compound & system & method & remark & result \\
\hline
α-cristobalite SiO2(101) surface with 4.9 single silanol groups per nm² & band of the Mo-O stretch of OH bonded to Mo (one mode per cell) at the reacting site after the step O-MoCl4* + H2O + H2O → O-MoCl3(OH)* + HCl + H2O (earlier: MoCl5 binds at O-H and loses Cl as HCl), in-plane cell area of 1.6 nm² & rev-vdW-DF2 & not checked against measurements; the product may have lower forms & infrared intensity (per cell, field normal to the surface) 10 km/mol \\
wurtzite AlN with Sc on 8.33% of the cation sites & (0001) film at -3% biaxial strain, one quasi-random Al44Sc4N48 cell, single domain & r2SCAN+rVV10 & - & clamped-ion piezoelectric constant e33 -0.63 C/m²; internal-strain part of the piezoelectric constant e33 1.73 C/m²; clamped-ion elastic constant C33 505 GPa \\
an O vacancy with added F near the interface of amorphous HfO2 on amorphous InGaZnO4 & 1.0 Å into the amorphous InGaZnO4 from interface 1 & DFT-HSE06 & one site in one model; includes a wider rearrangement of the stack; not checked against measurements & binding energy (positive if bound) relative to a free F atom (charge +1 before and after) 6.20 eV \\
TiN(111) capped by 1 ML O in the next-layer N positions, with one in three O bearing H & reaction O-H* + HfCpCl3 → O-Hf(C5H5)Cl2* + HCl (HfCpCl3 = trichloro(cyclopentadienyl)hafnium), A = 0.93 nm² per cell & optB88-vdW//r2SCAN+rVV10 & r2SCAN+rVV10 missed its lab check on barriers; a lower path may exist; other bonds change too & activation barrier (from the adsorbed state) 0.82 eV; transition-state energy (relative to the separated reactants) -0.19 eV \\
the gas-phase reaction CH2CHCHCH2 → CH2CHCCH2 + H & - & optB88-vdW//PBE0-D3(BJ) & - & reaction enthalpy at 298 K 402.7 kJ/mol \\
SiMe3(NHSiMe3) adsorbed on bare RuAl(110) & coverage 1.00 per nm², reacted: split into Si2C5H16N (on Ru) and CH3 (on Ru), 1 Si-C bond opened & vdW-DF2 & the same calculation in r2SCAN+rVV10 missed its lab check; other products may be lower & reactive adsorption energy from the gas (negative if exothermic) -0.41 eV \\
2H-aluminium nitride & Ge_Al center, charge 0, spin 1/2, about Cs symmetry, nucleus: Al with 4 N at 1.86 to 1.90 Å, 3.17 Å from the atom with the most spin, mean of 2 alike & PBEsol on HSE06 geometries & this charge is never the stable one & quadrupole coupling eQVzz/h of ²⁷Al 1.95 MHz; net spin on the atom (in its Voronoi cell) 0.010 electrons \\
elemental silicon-I & O_Si center, charge 0, C2v symmetry, local vibrational mode: the 2nd highest of 2, mostly of atoms other than the defect's O & RPBE at r2SCAN's lattice & - & harmonic wavenumber (64-site cell, one k-point) 520 cm-1 \\